DFT results

- the reaction C6H6* + O* → cyclo[CCHCHCHCHCH]* + OH* on Mo(111): RPBE//rev-vdW-DF2 activation energy Ea (reference: reactants adsorbed separately) 1.18 eV
- step in which adsorbed Rh(CH₂CHCH₂) and adsorbed O react to give adsorbed Rh(CH₂CHCH) and adsorbed OH on Rh(211): rev-vdW-DF2 (remark: this method missed its lab check) activation energy Ea (reference: reactants adsorbed separately) 1.24 eV
- Si₃H₈* + Cl* → SiH₃SiH₂SiH₂* + HCl* on Si-terminated TaSi₂(10-12): r2SCAN+rVV10//rev-vdW-DF2 (remark: the same calculation in rev-vdW-DF2 missed its lab check; only an estimate, as no saddle converged; the top lies below the separated reactants or products) activation energy Ea (reference: reactants adsorbed separately) 0.44 eV
- conversion of adsorbed Ta(CH₃)₃Cl and adsorbed Al(CH₃)₂Cl₂ into adsorbed Ta(CH₃)₄Cl and adsorbed Al(CH₃)Cl₂ on Al-terminated Al₃Ta(110): RPBE//rev-vdW-DF2 (remark: the saddle is only one stage's, and another may be higher; DFT didn't follow the whole path) activation energy Ea (reference: reactants adsorbed separately) 2.17 eV
- reaction TiCpCl3* + H* → TiCpCl2* + HCl* on Si-terminated C49-TiSi2(021) (axes a < c < b): optB88-vdW//rev-vdW-DF2 (remark: the same calculation in rev-vdW-DF2 missed its lab check; only an estimate, as no saddle converged) activation energy Ea (reference: reactants adsorbed separately) 1.00 eV
- step in which adsorbed CH₃CHC(O)CHCHCHCH and adsorbed O react to give adsorbed CH₃CHC(O)CHCHCHC and adsorbed OH on Ir(111): RPBE//rev-vdW-DF2 activation energy Ea (reference: reactants adsorbed separately) 1.45 eV
- step in which adsorbed CHCHC(O)CHCCHC and adsorbed O react to give adsorbed CCHC(O)CHCCHC and adsorbed OH on Ru(0001): RPBE//rev-vdW-DF2 activation energy Ea (reference: reactants adsorbed separately) 1.44 eV
- reaction between adsorbed acetylacetonate and adsorbed atomic oxygen forming CH₃C(O)CHC(CH₂)O* and OH* on Cu(111), acac: acetylacetonate: optB88-vdW//rev-vdW-DF2 (remark: the same calculation in rev-vdW-DF2 missed its lab check; a lower minimum lies just before the saddle) activation energy Ea (reference: reactants adsorbed separately) 0.51 eV
- step in which adsorbed C₂H₅ and adsorbed O react to give adsorbed C₂H₄ and adsorbed OH on Co(0001): r2SCAN+rVV10//rev-vdW-DF2 (remark: the same calculation in rev-vdW-DF2 missed its lab check) activation energy Ea (reference: reactants adsorbed separately) 0.93 eV
- Al(CH₃)₃* + TiI₄* -> Al(CH₃)₃I* + TiI₃* on γ-TiAl(110) with Al termination: r2SCAN+rVV10//rev-vdW-DF2 (remark: the same calculation in rev-vdW-DF2 missed its lab check; the energy of spin polarization is rev-vdW-DF2's; an adsorbed state has a lower form, perhaps behind a barrier; the saddle is only one stage's, and another may be higher; DFT didn't follow the whole path; the slab's lower magnetic state isn't used; the top lies below the separated reactants or products) activation energy Ea (reference: reactants adsorbed separately) -0.61 eV
- the reaction AlH(CH3)2* + ScCl3* → AlH(CH3)2Cl* + ScCl2* on Al/Sc-terminated Al3Sc(111): optB88-vdW//rev-vdW-DF2 (remark: the same calculation in rev-vdW-DF2 missed its lab check; the saddle has no imaginary mode on a rigid slab) activation energy Ea (reference: reactants adsorbed separately) 1.07 eV
- reaction AlCl* + H* → Al* + HCl* on Al/Ni-terminated NiAl(110): r2SCAN+rVV10//rev-vdW-DF2 (remark: the same calculation in rev-vdW-DF2 missed its lab check; the top lies below the separated reactants or products) activation energy Ea (reference: reactants adsorbed separately) 2.53 eV